## tetragonal BaZnSi$_{3}$ (space group I$\bar{4}$m2)
PET-MAD-S 1.6 (machine-learned potential) results
stiffness matrix element C44: 31.34 GPa
polycrystalline Poisson's ratio ν (Hill average): 0.312
v$_{L}$ (polycrystal): 4.553 km s⁻¹
v$_{t}$ (polycrystal): 2.380 km s⁻¹
Debye temperature from elastic constants: 290.6 K

## trigonal ordered Hg$_{0.25}$Zn$_{0.75}$S$_{0.5}$Te$_{0.5}$ (space group P3m1)
MACE-MPA-0 (machine-learned potential) results
stiffness matrix element C44: 10.39 GPa
polycrystalline Poisson's ratio ν (Hill average): 0.378
v$_{L}$ (polycrystal): 3.136 km s⁻¹
v$_{t}$ (polycrystal): 1.389 km s⁻¹
Debye temperature from elastic constants: 156.8 K

## Sc5Co4Ni (space group P4/mmm)
SevenNet-l3i5 (machine-learned potential) results
stiffness matrix element C44: 24.57 GPa
polycrystalline Poisson's ratio ν (Hill average): 0.382
v$_{L}$ (polycrystal): 5.302 km s⁻¹
v$_{t}$ (polycrystal): 2.320 km s⁻¹
Debye temperature from elastic constants: 313.7 K

## trigonal Ge$_{3}$C (space group P3m1)
PET-MAD-S 1.6 (machine-learned potential) results
stiffness matrix element C44: 52.06 GPa
polycrystalline Poisson's ratio ν (Hill average): 0.242
Vickers hardness (empirical model): 8.925 GPa
v$_{L}$ (polycrystal): 5.569 km s⁻¹
v$_{t}$ (polycrystal): 3.247 km s⁻¹
Debye temperature from elastic constants: 416.8 K

## rhombohedral Ba$_{2}$AgAs (space group R$\bar{3}$m)
PET-MAD-S 1.6 (machine-learned potential) results
stiffness matrix element C44: 16.95 GPa
polycrystalline Poisson's ratio ν (Hill average): 0.280
v$_{L}$ (polycrystal): 2.971 km s⁻¹
v$_{t}$ (polycrystal): 1.643 km s⁻¹
Debye temperature from elastic constants: 160.7 K

## tetragonal MnFeIr$_{2}$ (space group I$\bar{4}$m2)
PET-OMat-S (machine-learned potential) results
stiffness matrix element C44: 220.4 GPa
polycrystalline Poisson's ratio ν (Hill average): 0.225
v$_{L}$ (polycrystal): 5.634 km s⁻¹
v$_{t}$ (polycrystal): 3.356 km s⁻¹
Debye temperature from elastic constants: 475.4 K

## trigonal Rb$_{2}$NaRhH$_{6}$ (space group P$\bar{3}$m1)
MACE-MPA-0 (machine-learned potential) results
stiffness matrix element C44: 3.32 GPa
ω$_{max}$(Γ) of the simulation cell: 1764 cm-1
polycrystalline Poisson's ratio ν (Hill average): 0.299
v$_{L}$ (polycrystal): 2.937 km s⁻¹
v$_{t}$ (polycrystal): 1.572 km s⁻¹
Debye temperature from elastic constants: 201.8 K

## tetragonal KAlTe$_{2}$ (space group I$\bar{4}$2d)
GGA-PBEsol results
stiffness matrix element C44: 9.36 GPa

## rhombohedral MgBe$_{2}$Zn$_{2}$Te$_{5}$ (space group R3m)
PET-OMAD-S (machine-learned potential) results
stiffness matrix element C44: 18.31 GPa
polycrystalline Poisson's ratio ν (Hill average): 0.294
v$_{L}$ (polycrystal): 3.951 km s⁻¹
v$_{t}$ (polycrystal): 2.134 km s⁻¹
Debye temperature from elastic constants: 237.6 K

## Si3Ge3N8 (space group R-3m)
MACE-MPA-0 (machine-learned potential) results
stiffness matrix element C44: 176.6 GPa
polycrystalline Poisson's ratio ν (Hill average): 0.174
Vickers hardness (empirical model): 31.06 GPa
v$_{L}$ (polycrystal): 9.884 km s⁻¹
v$_{t}$ (polycrystal): 6.210 km s⁻¹
Debye temperature from elastic constants: 971.0 K

## cubic NaMgRhH$_{6}$ (space group F$\bar{4}$3m)
GGA-PBEsol results
stiffness matrix element C44: 34.44 GPa
polycrystalline Poisson's ratio ν (Hill average): 0.232
v$_{L}$ (polycrystal): 5.450 km s⁻¹
v$_{t}$ (polycrystal): 3.219 km s⁻¹
Debye temperature from elastic constants: 518.1 K

## rhombohedral ordered Sc$_{0.25}$In$_{0.25}$Al$_{0.5}$N (space group R$\bar{3}$m)
PET-OMAD-S (machine-learned potential) results
stiffness matrix element C44: 122.0 GPa
polycrystalline Poisson's ratio ν (Hill average): 0.231
v$_{L}$ (polycrystal): 8.489 km s⁻¹
v$_{t}$ (polycrystal): 5.022 km s⁻¹
Debye temperature from elastic constants: 767.3 K